an adlayer of Cp on Sc/Si-terminated ScSi(010) (axes c < a < b) (surface cell area 1.6 nm²) was studied in r2SCAN+rVV10//rev-vdW-DF2 (remark: not checked against measurements; at best metastable in rev-vdW-DF2; a forced packing, past saturation; lies above a mixture of thinner and denser layers in rev-vdW-DF2), where its mean reaction energy per adsorbate for forming the adlayer from CH₄(g) and H₂(g), at 6.3 nm⁻² equals 6.68 eV.
I/Co(0001) adlayer system with atomic I (surface cell area 0.85 nm²) was studied in optB88-vdW//rev-vdW-DF2 (remark: not checked against measurements), where its mean reaction energy per adsorbate for forming the adlayer from I2(g), at 8.2 nm⁻² equals -1.57 eV.
Within optB88-vdW//rev-vdW-DF2, an adlayer of Cp on Si-terminated C54-TiSi2(111) (surface cell area 1.82 nm²) (remark: not checked against measurements) is found to have a mean reaction energy per adsorbate for forming the adlayer from CH₄(g) and H₂(g), at 0.6 nm⁻² of 5.40 eV, a mean reaction energy per adsorbate for forming the adlayer from CH₄(g) and H₂(g), at 1.1 nm⁻² of 5.40 eV, a mean reaction energy per adsorbate for forming the adlayer from CH₄(g) and H₂(g), at 2.2 nm⁻² of 5.39 eV, a mean reaction energy per adsorbate for forming the adlayer from CH₄(g) and H₂(g), at 3.3 nm⁻² of 5.54 eV, a mean reaction energy per adsorbate for forming the adlayer from CH₄(g) and H₂(g), at 3.9 nm⁻² of 5.59 eV and a mean reaction energy per adsorbate for forming the adlayer from CH₄(g) and H₂(g), at 4.4 nm⁻² of 5.67 eV.
an adlayer of NH on Al/Rh-terminated RhAl(110) (1.01 nm² cell) was studied in r2SCAN+rVV10//rev-vdW-DF2 (remark: not checked against measurements; the surface itself rearranges), where its mean reaction energy per adsorbate for forming the adlayer from NH₃(g) and H₂(g), at 8.9 nm⁻² equals -0.08 eV, its mean reaction energy per adsorbate for forming the adlayer from NH₃(g) and H₂(g), at 9.9 nm⁻² equals -0.03 eV, its mean reaction energy per adsorbate for forming the adlayer from NH₃(g) and H₂(g), at 11.9 nm⁻² equals 0.17 eV and its mean reaction energy per adsorbate for forming the adlayer from NH₃(g) and H₂(g), at 12.9 nm⁻² equals 0.32 eV.
an adlayer of atomic F on Si/Ti-terminated Ti5Si3(0001) (1.44 nm² cell) was studied in rev-vdW-DF2 (remark: not checked against measurements; the surface itself rearranges; at best metastable in rev-vdW-DF2; the program warned about an electronic state; may be far too high, as forms that rebuild the surface were set aside), where its mean reaction energy per adsorbate for forming the adlayer from F₂(g), at 18.1 nm⁻² equals -3.71 eV.
Within optB88-vdW//rev-vdW-DF2, Al/W(110) adlayer system with atomic Al (surface cell area 1.14 nm²) (remark: not checked against measurements) is found to have an integral formation energy per adsorbate at 0.9 nm⁻², Al(s) reference of -0.65 eV, an integral formation energy per adsorbate at 8.8 nm⁻², Al(s) reference of -0.97 eV, an integral formation energy per adsorbate at 10.5 nm⁻², Al(s) reference of -0.97 eV, an integral formation energy per adsorbate at 12.3 nm⁻², Al(s) reference of -0.90 eV and an integral formation energy per adsorbate at 14.1 nm⁻², Al(s) reference of -0.86 eV.
Within RPBE//rev-vdW-DF2, adsorbed CN on the (111) surface of platinum (surface cell area 1.29 nm²) is found to have a mean formation energy per adsorbate at 0.8 per nm², referenced to CH₄(g), NH₃(g) and H₂(g) of 3.27 eV, a mean formation energy per adsorbate at 3.1 per nm², referenced to CH₄(g), NH₃(g) and H₂(g) of 3.37 eV, a mean formation energy per adsorbate at 4.7 per nm², referenced to CH₄(g), NH₃(g) and H₂(g) of 3.37 eV, a mean formation energy per adsorbate at 6.2 per nm², referenced to CH₄(g), NH₃(g) and H₂(g) of 3.46 eV, a mean formation energy per adsorbate at 7.8 per nm², referenced to CH₄(g), NH₃(g) and H₂(g) of 3.56 eV and a mean formation energy per adsorbate at 9.3 per nm², referenced to CH₄(g), NH₃(g) and H₂(g) of 3.67 eV.
Within r2SCAN+rVV10//rev-vdW-DF2, an adlayer of tmm on Ru(10-11) (0.93 nm² cell, tmm: trimethylenemethane) (remark: may be too high, as it was run without spin) is found to have a mean reaction energy per adsorbate for forming the adlayer from CH₄(g) and H₂(g), at 1.1 nm⁻² of 2.21 eV, a mean reaction energy per adsorbate for forming the adlayer from CH₄(g) and H₂(g), at 2.2 nm⁻² of 2.40 eV, a mean reaction energy per adsorbate for forming the adlayer from CH₄(g) and H₂(g), at 3.2 nm⁻² of 2.52 eV and a mean reaction energy per adsorbate for forming the adlayer from CH₄(g) and H₂(g), at 4.3 nm⁻² of 3.11 eV.
Within r2SCAN+rVV10//rev-vdW-DF2, an adlayer of OH on Si-terminated Mo5Si3(110) (1.01 nm² cell) (remark: not checked against measurements) is found to have a mean reaction energy per adsorbate for forming the adlayer from H₂O(g) and H₂(g), at 13.9 nm⁻² of -0.89 eV.
Within r2SCAN+rVV10//rev-vdW-DF2, CH₃C on Si-terminated t-MoSi₂(112) (surface cell area 1.24 nm²) (remark: not checked against measurements; lies above a mixture of thinner and denser layers in rev-vdW-DF2) is found to have a mean reaction energy per adsorbate for forming the adlayer from CH₄(g) and H₂(g), at 4.0 nm⁻² of 1.76 eV.
Within RPBE//rev-vdW-DF2, an adlayer of MoCp on Mo(111) (1.2 nm² cell) (remark: not checked against measurements) is found to have an average formation energy per adsorbed species at 0.8 per square nanometre, referred to solid molybdenum and the gases CH₄ and H₂ of 4.63 eV, an average formation energy per adsorbed species at 1.7 per square nanometre, referred to solid molybdenum and the gases CH₄ and H₂ of 4.83 eV, an average formation energy per adsorbed species at 2.5 per square nanometre, referred to solid molybdenum and the gases CH₄ and H₂ of 5.14 eV and an average formation energy per adsorbed species at 3.3 per square nanometre, referred to solid molybdenum and the gases CH₄ and H₂ of 5.31 eV.
an adlayer of Cp on Ni-terminated δ-Ni2Si(100) (axes b < a < c) (surface cell area 1.05 nm²) was studied in optB88-vdW//rev-vdW-DF2 (remark: not checked against measurements; at best metastable in rev-vdW-DF2; a forced packing, past saturation), where its mean reaction energy per adsorbate for forming the adlayer from CH₄(g) and H₂(g), at 4.8 nm⁻² equals 5.75 eV.
Within rev-vdW-DF2, an adlayer of IrCp on Ir(111) (surface cell area 1.61 nm²) (remark: not checked against measurements) is found to have an average formation energy per adsorbed species at 4.3 per square nanometre, referred to solid iridium and the gases CH₄ and H₂ of 5.35 eV.
Within r2SCAN+rVV10//rev-vdW-DF2, an adlayer of atomic P on Rh(111) (1.01 nm² cell) (remark: the surface itself rearranges; the slab's lower magnetic state isn't used) is found to have a mean reaction energy per adsorbate for forming the adlayer from PH₃(g) and H₂(g), at 19.9 nm⁻² of -0.75 eV.
the CH₃O* adlayer on Ni–Si-terminated NiSi(010) (cell axes b < a < c) (surface cell area 1.16 nm²) was studied in RPBE//rev-vdW-DF2 (remark: not checked against measurements; the surface itself rearranges), where its mean formation energy per adsorbate at 8.7 per nm², referenced to CH₄(g), H₂O(g) and H₂(g) equals 1.03 eV and its mean formation energy per adsorbate at 9.5 per nm², referenced to CH₄(g), H₂O(g) and H₂(g) equals 1.20 eV.
Within optB88-vdW//rev-vdW-DF2, atomic Ir adsorbed on Si-terminated IrSi(011) (axes b < a < c) (surface cell area 1.57 nm²) (remark: not checked against measurements) is found to have an integral formation energy per adsorbate at 0.6 nm⁻², Ir(s) reference of 1.10 eV, an integral formation energy per adsorbate at 17.8 nm⁻², Ir(s) reference of 0.47 eV and an integral formation energy per adsorbate at 19.1 nm⁻², Ir(s) reference of 0.48 eV.
Within rev-vdW-DF2, the CHC adlayer on the Si-terminated NiSi₂(111) surface (surface cell area 1.15 nm²) (remark: not checked against measurements; the surface itself rearranges; at best metastable in rev-vdW-DF2; may be far too high, as forms that rebuild the surface were set aside) is found to have a mean reaction energy per adsorbate for forming the adlayer from CH₄(g) and H₂(g), at 13.9 nm⁻² of 3.97 eV.
Within rev-vdW-DF2, an adlayer of SiF on Si-terminated CoSi2(111) (1.12 nm² cell) (remark: not checked against measurements; the surface itself rearranges; at best metastable in rev-vdW-DF2) is found to have a mean formation energy per adsorbate at 13.5 per nm², referenced to HF(g), SiH₄(g) and H₂(g) of -1.11 eV.
Within r2SCAN+rVV10//rev-vdW-DF2, adsorbed layer of F atoms on Al/Ni-terminated NiAl(110) (surface cell area 0.94 nm²) (remark: not checked against measurements) is found to have a mean reaction energy per adsorbate for forming the adlayer from F₂(g), at 1.1 nm⁻² of -3.81 eV.
Within r2SCAN+rVV10//rev-vdW-DF2, an adlayer of N(CH3)2 on Hf/N-terminated HfN(100) (1.03 nm² cell) (remark: not checked against measurements; the program warned about an electronic state) is found to have a mean formation energy per adsorbate at 1.0 per nm², referenced to CH₄(g), NH₃(g) and H₂(g) of 0.60 eV, a mean formation energy per adsorbate at 1.9 per nm², referenced to CH₄(g), NH₃(g) and H₂(g) of 0.55 eV, a mean formation energy per adsorbate at 2.9 per nm², referenced to CH₄(g), NH₃(g) and H₂(g) of 0.51 eV, a mean formation energy per adsorbate at 3.9 per nm², referenced to CH₄(g), NH₃(g) and H₂(g) of 0.49 eV, a mean formation energy per adsorbate at 4.9 per nm², referenced to CH₄(g), NH₃(g) and H₂(g) of 0.51 eV and a mean formation energy per adsorbate at 5.8 per nm², referenced to CH₄(g), NH₃(g) and H₂(g) of 0.82 eV.
adsorbed layer of Cl atoms on Al/Sc-terminated Al₃Sc(111) (surface cell area 1.16 nm²) was studied in RPBE//rev-vdW-DF2 (remark: not checked against measurements; the surface itself rearranges), where its mean reaction energy per adsorbate for forming the adlayer from Cl₂(g), at 11.2 nm⁻² equals -1.61 eV.
Within optB88-vdW//rev-vdW-DF2, an adlayer of CH3O on Al-terminated θ-CuAl2(001) (1.46 nm² cell) (remark: not checked against measurements; the surface itself rearranges; may be far too high, as forms that rebuild the surface were set aside) is found to have a mean formation energy per adsorbate at 9.6 per nm², referenced to CH₄(g), H₂O(g) and H₂(g) of -0.38 eV and a mean formation energy per adsorbate at 10.9 per nm², referenced to CH₄(g), H₂O(g) and H₂(g) of -0.25 eV.
Within r2SCAN+rVV10//rev-vdW-DF2, adsorbed layer of C atoms on Al/Ir-terminated IrAl(110) (surface cell area 1.02 nm²) (remark: not checked against measurements) is found to have a mean reaction energy per adsorbate for forming the adlayer from CH₄(g) and H₂(g), at 1.0 nm⁻² of 2.40 eV, a mean reaction energy per adsorbate for forming the adlayer from CH₄(g) and H₂(g), at 3.9 nm⁻² of 2.79 eV, a mean reaction energy per adsorbate for forming the adlayer from CH₄(g) and H₂(g), at 4.9 nm⁻² of 2.96 eV and a mean reaction energy per adsorbate for forming the adlayer from CH₄(g) and H₂(g), at 5.9 nm⁻² of 3.04 eV.
an adlayer of acac on Si-terminated PtSi(011) (axes b < a < c) (1.58 nm² cell, acac: acetylacetonate) was studied in optB88-vdW//rev-vdW-DF2 (remark: not checked against measurements), where its mean formation energy per adsorbate at 0.6 per nm², referenced to CH₄(g), H₂O(g) and H₂(g) equals 3.16 eV, its mean formation energy per adsorbate at 1.3 per nm², referenced to CH₄(g), H₂O(g) and H₂(g) equals 3.17 eV, its mean formation energy per adsorbate at 1.9 per nm², referenced to CH₄(g), H₂O(g) and H₂(g) equals 3.17 eV, its mean formation energy per adsorbate at 3.8 per nm², referenced to CH₄(g), H₂O(g) and H₂(g) equals 3.57 eV and its mean formation energy per adsorbate at 4.4 per nm², referenced to CH₄(g), H₂O(g) and H₂(g) equals 3.80 eV.
Within r2SCAN+rVV10//rev-vdW-DF2, TaSi₂(101̄2) slab with Si termination and an adsorbed layer of Si atoms (surface cell area 1.53 nm²) (remark: not checked against measurements; lies above a mixture of thinner and denser layers in rev-vdW-DF2) is found to have a mean reaction energy per adsorbate for forming the adlayer from SiH₄(g) and H₂(g), at 2.0 nm⁻² of -0.28 eV.
Within r2SCAN+rVV10//rev-vdW-DF2, the CN adlayer on the Si-terminated Mo₃Si(110) surface (surface cell area 1.35 nm²) (remark: not checked against measurements; the surface itself rearranges; at best metastable in rev-vdW-DF2) is found to have a mean formation energy per adsorbate at 11.8 per nm², referenced to CH₄(g), NH₃(g) and H₂(g) of 3.19 eV, a mean formation energy per adsorbate at 12.6 per nm², referenced to CH₄(g), NH₃(g) and H₂(g) of 3.23 eV and a mean formation energy per adsorbate at 14.8 per nm², referenced to CH₄(g), NH₃(g) and H₂(g) of 3.51 eV.
Within r2SCAN+rVV10//rev-vdW-DF2, adsorbed CHC on the (111) surface of nickel (surface cell area 0.85 nm²) (remark: not checked against measurements; the surface itself rearranges) is found to have a mean reaction energy per adsorbate for forming the adlayer from CH₄(g) and H₂(g), at 8.3 nm⁻² of 3.45 eV and a mean reaction energy per adsorbate for forming the adlayer from CH₄(g) and H₂(g), at 9.4 nm⁻² of 3.77 eV.
Within RPBE//rev-vdW-DF2, NH overlayer on RuAl(110) with both Al and Ru exposed (surface cell area 1.01 nm²) (remark: not checked against measurements; the surface itself rearranges) is found to have a mean reaction energy per adsorbate for forming the adlayer from NH₃(g) and H₂(g), at 13.8 nm⁻² of 0.68 eV and a mean reaction energy per adsorbate for forming the adlayer from NH₃(g) and H₂(g), at 15.8 nm⁻² of 0.98 eV.
a layer of adsorbed NH₂ on Si-terminated HfSi(210) (lattice parameters b < c < a) (surface cell area 1.07 nm²) was studied in r2SCAN+rVV10//rev-vdW-DF2 (remark: not checked against measurements; the surface itself rearranges), where its mean reaction energy per adsorbate for forming the adlayer from NH₃(g) and H₂(g), at 9.4 nm⁻² equals -0.58 eV.